Computed values

monoclinic Sb<sub>4</sub>AsPS<sub>4</sub>(0 1 0) surface (Cm, monoclinic) (film 5.9 angstroms in thickness) was studied in GGA-PBEsol, where its IP equals 5.17 eV.